First-principles data

a PtCo2Si6(001) slab in Immm (5.8 Å thick) was studied in PET-OMat-S (machine-learned potential), where its surface energy γ equals 1.63 J/m^2.

Within GGA-PBE, a TaNbC(11-20) slab in P3m1 (4.7 Å thick) is found to have a surface energy γ of 3.16 J/m^2.

an AlN(10-10) slab (10.8 Å thick) was studied in BLYP (remark: doubtful: it includes the strain energy of another functional's geometry), where its surface energy γ equals 2.21 J/m^2.

a WC-type NbN(11-20) slab in P-6m2 (5.9 Å thick) was studied in PET-OMAD-S (machine-learned potential), where its surface energy γ equals 2.79 J/m^2.

Within revTPSS, a PbSb2O6-type CaSb2O6(11-20) slab (7.9 Å thick) (remark: doubtful: it includes the strain energy of another functional's geometry) is found to have a surface energy γ of 1.38 J/m^2.

a D022 NbAl3(100) slab (3.8 Å thick) was studied in GGA-PBE (remark: doubtful: it includes the strain energy of another functional's geometry), where its surface energy γ equals 2.02 J/m^2.

an ordered Hf0.5Ti0.5O2(001) slab in P2/c (10.2 Å thick) was studied in r²SCAN+D3(BJ)-ATM (remark: doubtful: it includes the strain energy of another functional's geometry), where its surface energy γ equals 1.64 J/m^2.

Within GGA-PBE, the (11-20) surface of Ga2AuBi3 in P6/mmm (10.9 Å film) (remark: doubtful: it includes the strain energy of another functional's geometry) is found to have a surface energy γ of 0.13 J/m^2.

Within GGA-PBEsol, a MgGeN2(11-20) slab in R-3m (7.4 Å thick) is found to have a surface energy γ of 2.29 J/m^2.

Within LDA (VWN), a MoB4(110) slab in Immm (10.1 Å thick) (remark: doubtful: it includes the strain energy of another functional's geometry) is found to have a surface energy γ of 2.37 J/m^2.

Within PW91, the (10-10) surface of MoP in P63/mmc (8.3 Å film) (remark: doubtful: it includes the strain energy of another functional's geometry) is found to have a surface energy γ of 1.45 J/m^2.

a K2NiF4-type Ba2RuO4(001) slab (20.4 Å thick) was studied in MACE-MPA-0 (machine-learned potential), where its surface energy γ equals 0.33 J/m^2.

a matlockite PbFCl(100) slab (6.1 Å thick) was studied in PET-MAD-S 1.6 (machine-learned potential), where its surface energy γ equals 0.42 J/m^2.

a Nb2S5(100) slab in C2 (19.5 Å thick) was studied in r2SCAN meta-GGA, where its surface energy γ equals 0.23 J/m^2.

The (010) surface of CaHfPt2 in Amm2 (5.1 Å film) was studied in DFT-LDA, where its surface energy γ equals 1.61 J/m^2.

Within PET-OMat-S (machine-learned potential), a MoTi(110) slab in Pm-3m (8.8 Å thick) is found to have a surface energy γ of 1.90 J/m^2.